HSE06 on r²SCAN+rVV10 geometries run on freestanding HfO2 membrane with (100) faces and 7 cation layers, derived from the monoclinic P21/c polymorph, adsorbate-free (remark: not checked against measurements) finished: surface energy (mean of both faces) = 2.0 J/m2, energy relative to the bulk monoclinic (P21/c) phase = 494.5 meV per cation, magnitude of the difference between its faces' vacuum levels = 0.26 eV